crystal & symmetry & system & measured & theory & remark & result \\
\hline
Cs$_2$KI$_3$(10$\bar{1}$0) surface & P$\bar{3}$m1 & 13.6 Å slab & - & LDA & - & surface energy σ 0.32 J/m2 \\
GeSe$_2$ & I$\bar{4}$2d & Te$_{Ge}$, site fraction 1/16 & undoped GeSe2 (amorphous): optical gap = 2.24 eV (298 K, approximate) & GGA-PBEsol & - & computed largest spacing between adjacent energy levels near the Fermi level 1.068 eV; computed gap between the highest occupied and lowest unoccupied levels 1.068 eV \\
Bi$_2$AsS(11$\bar{2}$0) surface & R$\bar{3}$m & 6.0 Å slab & - & r²SCAN & - & work function 4.51 eV \\
Zr$_2$Si$_2$TeSe & P4mm & S$_{Se}$, dopant: S, 12.5% & - & GGA-PBEsol & - & DOS within ~0.4 eV of E$_F$ 0.182 states/eV per atom \\
Sc$_2$NbB$_6$ & P6/mmm & - & - & r²SCAN & - & elastic stiffness constant C$_{33}$ 431.8 GPa; elastic stiffness constant C$_{44}$ 241.5 GPa; ν$_H$ 0.114; polycrystalline longitudinal sound velocity 10.77 km s⁻¹; transverse elastic wave velocity in the polycrystal 7.107 km s⁻¹; θ$_D$ from elastic constants 1088 K \\
Sc$_4$Ga$_3$Ge & Pmm2 & neutral Va$_{Sc}$ (next to 6 Ga and 1 Ge), 32-atom supercell, elemental reference states & - & MACE-MPA-0 (machine-learned potential) & - & defect formation enthalpy ΔH$_f$ 2.82 eV \\
BeHg3Te3S & Pm & - & - & GGA-PBEsol & - & E$_{form}$ -0.16 eV/atom \\
Zr$_2$MoSi$_2$ & P4/mbm & Ga$_{Si}$, site fraction 1/12 & - & r²SCAN & - & length of lattice vector a 6.736 Å; c lattice constant 3.789 Å; avg. dopant–NN distance (9 neighbors) 2.717 Å; ΔV/V (per-atom volumes) 0.414 % \\
Mg$_2$AuSn(110) surface & P4/mmm & 9.2 Å slab & - & r2SCAN+rVV10 & - & computed bandgap 0.00 eV \\
MgCd$_4$O$_5$ & I4/mmm & - & - & r²SCAN & - & volume 12.4 A^3/atom \\
KTlI$_2$(11$\bar{2}$0) surface & R$\bar{3}$m & 9.8 Å slab & - & HSE & - & computed minimum direct band gap 3.833 eV \\
TaVRuAl & F$\bar{4}$3m & - & - & GGA-PBEsol & - & E$_{form}$ -0.36 eV/atom \\
In$_5$BN$_3$P$_3$ & P3m1 & Mg$_{In}$ (site 4 of 5), dopant: Mg, 5% & - & TM & - & DOS within ~0.4 eV of E$_F$ 0.080 states/eV per atom \\
BaPdSiGe2 & No. 107 & - & - & r2SCAN+SOC & - & DOS within ~0.2 eV of E$_F$ 0.377 states/eV per atom \\
Nb$_3$In & P4/mmm & Hg$_{In}$, site fraction 1/8 & - & r2SCAN+SOC & - & DOS within ~0.4 eV of E$_F$ 0.620 states/eV per atom \\
Mg$_2$Rh$_3$In & Cmmm & - & - & r2SCAN+D3(BJ) & - & DOS within ~0.2 eV of E$_F$ 0.362 states/eV per atom \\
Si$_4$C$_3$Ge(110) surface & Pmc2$_1$ & 8.6 Å slab & - & HSE12 & doubtful: it includes the strain energy of another functional's geometry & surface energy σ 1.64 J/m2 \\
Ba$_2$Sr$_2$Zn & I4/mmm & - & - & PET-OMAD-S (machine-learned potential) & - & E$_{form}$ -0.05 eV/atom \\
Sr$_2$TiRuO$_6$ & Fm$\bar{3}$m & neutral Va$_{Ru}$, cell size N$_{atoms}$ = 40 & - & r²SCAN & - & DOS within ~0.4 eV of E$_F$ 0.180 states/eV per atom; spin polarization around the Fermi energy 65.80 %; total spin magnetic moment of the cell 7.956 μB; maximum site-projected spin moment 1.646 μB \\
Ag4SnSb & P4/mmm & (110) surface, 10.5 Å film & - & r²SCAN & - & mean NN distance 2.846 Å; distance between the top and bottom atomic planes of the slab 8.232 Å; separation of the closest pair of atoms 2.833 Å \\
Ca2MnWO6 & P21/c & Mo substituting for W, 1 in 4 & - & PBE0-1/3 & not the ground state & computed largest spacing between adjacent energy levels near the Fermi level 3.885 eV; computed gap between the highest occupied and lowest unoccupied levels 3.885 eV; total spin magnetic moment of the cell 20 μB; maximum site-projected spin moment 4.430 μB \\
LiIrPb$_2$O$_6$ & R3 & Bi$_{Pb}$ (site 2 of 2), site fraction 1/8 & - & r2SCAN+SOC & - & substitution energy E$_{sub}$ -0.24 eV \\
La2RhNi3Si4 & P-4m2 & neutral Si vacancy (site 1 of 3), 30-atom cell & - & WC & - & DOS within ~0.4 eV of E$_F$ 0.644 states/eV per atom \\
RhTeBr & C2/m & sheet, 3 layers & - & HISS+SOC & - & CBM depth below vacuum 4.21 eV \\